We ran PBEsol on 1L-ZrOF₂ in the NbOI₂-type phase (with the ferroelectric distortion removed, ferroelectric-phase lattice kept) (remark: not checked against measurements; it has no polar well) and found that its energy relative to the polar phase is 0.0 meV per 8-atom cell.

When a single layer of NbOI₂-type NbOI₂ (under -1% biaxial strain, the two metal atoms per cell shifted oppositely, on the polar form's lattice) is calculated with r2SCAN (remark: not checked against measurements), the energy relative to the polar phase is 2.31 meV per 8-atom cell.

When 1L-TaOBr₂ in the NbOI₂-type phase (with the ferroelectric distortion removed, ferroelectric-phase lattice kept) is calculated with r2SCAN (remark: not checked against measurements; it has no polar well), the energy relative to the polar phase is 0.0 meV per 8-atom cell.

We ran r2SCAN+rVV10 on an NbOI2-type monolayer of HfOI2 (in a form with no polar shift, on its own relaxed lattice) (remark: not checked against measurements; it has no polar well) and found that its energy relative to the polar phase is 0.0 meV per 8-atom cell.